When NaMg4(AsO4)3 [I-42d] (face: (1 0 3)) is calculated with r²SCAN+rVV10, the surface energy of the most stable (103) termination is 1.17 J/m².